First-principles data

TiMnFeCo (110) in F-43m, no. 216 was studied in DFT (r2SCAN), where its workfunction equals 4.61 eV.
The (101) surface of LiTa3Os4 in I41/amd was studied in DFT (r2SCAN), where its workfunction equals 4.11 eV.
The (001) surface of PtBi2 (platinum dibismuthide) in I4/mmm, no. 139 was studied in r²SCAN+rVV10, where its workfunction equals 3.65 eV.
Within DFT (r2SCAN), TiNbRh2 (102) in I4/mmm, no. 139 is found to have a workfunction of 3.73 eV.
Within DFT (r2SCAN), the (112) surface of ThTiN2 in Pnma is found to have a workfunction of 3.06 eV.
Within r²SCAN+rVV10, the (10-12) surface of BiSe2 (bismuth diselenide) in P-3m1, no. 164 is found to have a workfunction of 5.03 eV.
Within DFT (r2SCAN), Pt11Ge6 (021) in C222, no. 21 is found to have a workfunction of 5.02 eV.
Within DFT (r2SCAN), the (102) surface of IrCu2Zn in P4/nmm is found to have a workfunction of 4.71 eV.
Within DFT (r2SCAN), Hf3GeSi5 (133) in Cmcm, no. 63 is found to have a workfunction of 4.42 eV.
Within DFT (r2SCAN), DyRh2B2 (105) in I4/mmm, no. 139 is found to have a workfunction of 3.38 eV.
MgCuGe (001) in P4/nmm, no. 129 was studied in DFT (r2SCAN), where its workfunction equals 4.06 eV.
The (21-31) surface of YRh5 in P6/mmm was studied in DFT (r2SCAN), where its workfunction equals 4.40 eV.
Within DFT (r2SCAN), Ru3Be (30-31) in P63/mmc, no. 194 is found to have a workfunction of 4.87 eV.
The (100) surface of Pd5AgAu3In in P4/nmm was studied in DFT (r2SCAN), where its workfunction equals 4.91 eV.
The (112) surface of Fe3Sn4 in C2/m was studied in DFT (r2SCAN), where its workfunction equals 4.32 eV.
Within DFT (r2SCAN), TaGe (110) in P213, no. 198 is found to have a workfunction of 4.69 eV.